Computed values

## amorphous phase of In-Ga-Zn-O with 1:2:1 cation stoichiometry, O atom (bonded to 1 In, 2 Ga and 1 Zn; 3.37 Å from the defect) at an O vacancy holding one H (charge -1; as H on metal; the missing O was bonded to 2 In, 1 Ga and 1 Zn; nearest metals Zn at 1.9 Å, In at 2.3 Å, In at 2.3 Å, Ga at 2.5 Å and In at 3.4 Å)
HSE06 on r²SCAN geometries results
remark: such values missed their lab check; a learned potential made the glass; it may ionize in a larger cell; metals trap two of the electrons, and in HSE06 such forms are almost never as stable as charge +1; the sign means little, as η is near 1
quadrupole coupling C_Q of ¹⁷O: -2.82 MHz

## amorphous phase of In-Ga-Zn-O with 10:1:1 cation stoichiometry, O atom (bonded to 4 In; 3.31 Å from the defect) at an O vacancy (charge 0; the missing O was bonded to 3 In and 1 Ga; nearest metals Ga at 1.7 Å, In at 1.9 Å, In at 2.4 Å, In at 2.9 Å and In at 3.5 Å)
HSE06 on r²SCAN geometries results
remark: such values missed their lab check; a learned potential made the glass
quadrupole coupling C_Q of ¹⁷O: 3.71 MHz

## amorphous In-Ga oxide (In:Ga = 1:2), O atom (bonded to 3 In and 1 Ga; to 2 In and 1 Ga without the defect; 2.85 Å from the defect) at interstitial H (charge -1; as a hydroxyl; nearest metals Ga at 2.5 Å, Ga at 2.6 Å, In at 2.6 Å, Ga at 2.8 Å and In at 2.8 Å)
LAK on r²SCAN geometries results
remark: such values missed their lab check; a learned potential made the glass; metals trap two of the electrons, and in HSE06 such forms are almost never as stable as charge +1; includes a lasting rearrangement of the glass
quadrupole coupling C_Q of ¹⁷O: 2.71 MHz

## amorphous indium-zinc oxide (1:5 In:Zn), O atom (bonded to 1 In and 2 Zn at 1.97 to 2.08 Å), pristine, quenched model 6
LAK on r²SCAN geometries results
remark: such values missed their lab check; a learned potential made the glass
quadrupole coupling C_Q of ¹⁷O: 2.87 MHz

## amorphous indium-zinc oxide (2:1 In:Zn), O atom (bonded to 2 In and 2 Zn; 1.74 Å from the defect) at interstitial H (charge +1; as a hydroxyl; nearest metals Zn at 2.3 Å, In at 2.6 Å, In at 2.7 Å, In at 2.7 Å and In at 2.8 Å)
HSE06 on r²SCAN geometries results
remark: such values missed their lab check; a learned potential made the glass; the structure isn't a minimum in HSE06
quadrupole coupling C_Q of ¹⁷O: -3.32 MHz

## amorphous indium-gallium oxide (3:1 In:Ga), O atom (bonded to 3 In and 1 Ga; 2.26 Å from the defect) at interstitial H (charge -1; as a hydroxyl; nearest metals In at 2.4 Å, Ga at 2.6 Å, In at 2.6 Å, In at 2.7 Å and In at 2.8 Å)
DFT-r2SCAN results
remark: such values missed their lab check; a learned potential made the glass; it may ionize in a larger cell; metals trap two of the electrons, and in HSE06 such forms are almost never as stable as charge +1
quadrupole coupling C_Q of ¹⁷O: -1.45 MHz
field-gradient asymmetry η: 0.81

## amorphous gallium-zinc oxide (5:1 Ga:Zn), O atom (bonded to 2 Ga and 1 Zn; 3.45 Å from the defect) at an O vacancy (charge +2; the missing O was bonded to 3 Ga; nearest metals Ga at 1.5 Å, Ga at 2.0 Å, Ga at 2.8 Å, Ga at 3.0 Å and Ga at 3.4 Å)
DFT-r2SCAN results
remark: such values missed their lab check; a learned potential made the glass
quadrupole coupling C_Q of ¹⁷O: 5.10 MHz
field-gradient asymmetry η: 0.47

## amorphous gallium-zinc oxide (1:1 Ga:Zn), O atom (bonded to 2 Ga and 1 Zn; 3.49 Å from the defect) at an O vacancy holding one H (charge +1; as H on metal; the missing O was bonded to 1 Ga and 2 Zn; nearest metals Zn at 1.7 Å, Zn at 2.0 Å, Ga at 2.9 Å, Ga at 3.0 Å and Ga at 3.4 Å)
DFT-r2SCAN results
remark: such values missed their lab check; a learned potential made the glass
quadrupole coupling C_Q of ¹⁷O: 4.62 MHz
field-gradient asymmetry η: 0.77

## amorphous indium-zinc oxide (5:1 In:Zn), O atom (bonded to 4 In; 2.78 Å from the defect) at an O vacancy holding two H (charge +2; as one H on metal and a hydroxyl; the missing O was bonded to 3 In; nearest metals In at 2.0 Å, In at 2.1 Å, In at 2.3 Å, Zn at 3.4 Å and In at 3.6 Å)
DFT-r2SCAN results
remark: such values missed their lab check; a learned potential made the glass
quadrupole coupling C_Q of ¹⁷O: -2.57 MHz
field-gradient asymmetry η: 0.39

## amorphous indium-zinc oxide (1:2 In:Zn), O atom (bonded to 3 In and 1 Zn; 3.22 Å from the defect) at an O vacancy with two H 4.3 Å away (charge 0; as two H on metals; the missing O was bonded to 4 In; the metals nearest to the vacant site are In at 2.2 Å, In at 2.7 Å, In at 2.7 Å, In at 2.9 Å and Zn at 3.0 Å)
DFT-r2SCAN results
remark: such values missed their lab check; a learned potential made the glass; includes a lasting rearrangement of the glass
quadrupole coupling C_Q of ¹⁷O: 2.15 MHz
field-gradient asymmetry η: 0.14

## amorphous phase of In-Ga-Zn-O with 3:1:1 cation stoichiometry, O atom (bonded to 2 In and 2 Zn; 3.60 Å from the defect) at interstitial H (charge -1; as a hydroxyl; nearest metals Zn at 2.4 Å, In at 2.6 Å, Ga at 2.6 Å, In at 2.7 Å and In at 2.9 Å)
LAK on r²SCAN geometries results
remark: such values missed their lab check; a learned potential made the glass; metals trap two of the electrons, and in HSE06 such forms are almost never as stable as charge +1; includes a lasting rearrangement of the glass
quadrupole coupling C_Q of ¹⁷O: 2.23 MHz

## amorphous phase of In-Ga-Zn-O with 2:3:1 cation stoichiometry, O atom (bonded to 1 In and 2 Ga; to 2 In and 2 Ga without the defect; 3.60 Å from the defect) at interstitial H (charge -1; as H on metal; nearest metals In at 1.8 Å, Ga at 1.9 Å, In at 2.5 Å, Zn at 2.6 Å and In at 3.2 Å)
HSE06 on r²SCAN geometries results
remark: such values missed their lab check; a learned potential made the glass; usually not the lowest form at this charge
quadrupole coupling C_Q of ¹⁷O: 5.07 MHz

## amorphous phase of In-Ga-Zn-O with 2:1:1 cation stoichiometry, O atom (bonded to 2 In, 1 Ga and 1 Zn; 2.86 Å from the defect) at interstitial H (charge -1; as H on metal; nearest metals In at 1.8 Å, In at 2.1 Å, In at 2.8 Å, Ga at 3.1 Å and In at 3.2 Å)
HSE06 on r²SCAN geometries results
remark: such values missed their lab check; a learned potential made the glass; usually not the lowest form at this charge
quadrupole coupling C_Q of ¹⁷O: -3.40 MHz

## amorphous indium-gallium oxide (2:1 In:Ga), O atom (bonded to 2 In and 1 Ga; 3.48 Å from the defect) at an O vacancy holding one H (charge +1; as H on metal; the missing O was bonded to 2 In and 1 Ga; nearest metals Ga at 2.0 Å, In at 2.1 Å, In at 2.2 Å, In at 3.4 Å and In at 3.6 Å)
LAK on r²SCAN geometries results
remark: such values missed their lab check; a learned potential made the glass; includes a lasting rearrangement of the glass
quadrupole coupling C_Q of ¹⁷O: 4.30 MHz

## amorphous indium-gallium oxide (1:5 In:Ga), O atom (bonded to 3 Ga at 1.84 to 1.88 Å) (the lower in coupling of 2 such), pristine, quenched model 6
r²SCAN with semicore states results
remark: such values missed their lab check; a learned potential made the glass
quadrupole coupling C_Q of ¹⁷O: 5.46 MHz

## amorphous In-Ga-Zn oxide (In:Ga:Zn = 1:4:1), O atom (neighbours Ga at 1.81 Å (which has 4 O), In at 2.08 Å (5 O), In at 2.15 Å (6 O); 2.93 Å from the defect) at an O vacancy holding one H (charge -1; as H on metal; the missing O was bonded to 1 In, 2 Ga and 1 Zn; nearest metals Zn at 2.1 Å, In at 2.2 Å, Ga at 2.2 Å, Ga at 2.8 Å and Zn at 3.1 Å)
DFT-r2SCAN results
remark: such values missed their lab check; a learned potential made the glass; it may ionize in a larger cell; metals trap two of the electrons, and in HSE06 such forms are almost never as stable as charge +1
quadrupole coupling C_Q of ¹⁷O: 3.14 MHz
field-gradient asymmetry η: 0.69

## amorphous gallium-zinc oxide (1:5 Ga:Zn), O atom (bonded to 2 Ga and 1 Zn; 2.78 Å from the defect) at an O vacancy holding one H (charge +1; as H on metal; the missing O was bonded to 1 Ga and 3 Zn; nearest metals Ga at 1.8 Å, Zn at 2.1 Å, Zn at 2.6 Å, Zn at 2.8 Å and Ga at 3.2 Å)
HSE06 on r²SCAN geometries results
remark: such values missed their lab check; a learned potential made the glass
quadrupole coupling C_Q of ¹⁷O: 5.77 MHz

## amorphous gallium-zinc oxide (1:2 Ga:Zn), O atom (bonded to 1 Ga and 2 Zn; 2.80 Å from the defect) at interstitial H (charge +1; as a hydroxyl; nearest metals Zn at 2.4 Å, Zn at 2.4 Å, Zn at 2.4 Å, Ga at 2.6 Å and Zn at 2.8 Å)
LAK on r²SCAN geometries results
remark: such values missed their lab check; a learned potential made the glass; includes a lasting rearrangement of the glass
quadrupole coupling C_Q of ¹⁷O: 4.66 MHz

## amorphous phase of In-Ga-Zn-O with 3:2:1 cation stoichiometry, O atom (bonded to 3 In and 1 Zn at 2.09 to 2.23 Å), pristine, quenched model 5
r²SCAN with semicore states results
remark: such values missed their lab check; a learned potential made the glass
quadrupole coupling C_Q of ¹⁷O: 1.98 MHz

## amorphous indium-zinc oxide (1:3 In:Zn), O atom (bonded to 4 In; 2.75 Å from the defect) at an O vacancy (charge +2; the missing O was bonded to 2 In and 2 Zn; nearest metals Zn at 2.3 Å, Zn at 2.4 Å, In at 2.5 Å, In at 2.6 Å and Zn at 2.9 Å)
HSE06 on r²SCAN geometries results
remark: such values missed their lab check; a learned potential made the glass
quadrupole coupling C_Q of ¹⁷O: 2.60 MHz

## low-density amorphous InGaZnO4 (5.24 g/cm³), O atom (bonded to 2 In, 1 Ga and 1 Zn; 2.78 Å from the defect) at an O vacancy holding one H (charge -1; as H on metal; the missing O was bonded to 1 In, 1 Ga and 1 Zn; nearest metals Ga at 1.5 Å, Zn at 1.7 Å, In at 2.3 Å, Zn at 3.0 Å and Zn at 3.3 Å)
DFT-r2SCAN results
remark: such values missed their lab check; a learned potential made the glass; it may ionize in a larger cell; metals trap two of the electrons, and in HSE06 such forms are almost never as stable as charge +1
quadrupole coupling C_Q of ¹⁷O: 3.70 MHz
field-gradient asymmetry η: 0.35

## amorphous phase of In-Ga-Zn-O with 1:1:2 cation stoichiometry, O atom (bonded to 1 In, 1 Ga and 1 Zn; 3.50 Å from the defect) at an O vacancy holding two H (charge +2; as one H on metal and a hydroxyl; the missing O was bonded to 2 In and 2 Zn; nearest metals Zn at 1.9 Å, In at 2.2 Å, In at 2.5 Å, Zn at 2.6 Å and Ga at 3.3 Å)
HSE06 on r²SCAN geometries results
remark: such values missed their lab check; a learned potential made the glass
quadrupole coupling C_Q of ¹⁷O: 5.59 MHz

## amorphous gallium-zinc oxide (2:1 Ga:Zn), O atom (bonded to 3 Ga; 2.84 Å from the defect) at an O vacancy holding one H (charge -1; as H on metal; the missing O was bonded to 2 Ga and 1 Zn; nearest metals Zn at 1.8 Å, Ga at 1.8 Å, Ga at 2.4 Å, Ga at 3.0 Å and Ga at 3.2 Å)
DFT-r2SCAN results
remark: such values missed their lab check; a learned potential made the glass; it may ionize in a larger cell; metals trap two of the electrons
quadrupole coupling C_Q of ¹⁷O: 5.72 MHz
field-gradient asymmetry η: 0.83

## amorphous indium-zinc oxide (1:1 In:Zn), O atom (bonded to 3 In and 1 Zn at 1.97 to 2.28 Å), pristine, quenched model 6
LAK on r²SCAN geometries results
remark: such values missed their lab check; a learned potential made the glass
quadrupole coupling C_Q of ¹⁷O: -2.69 MHz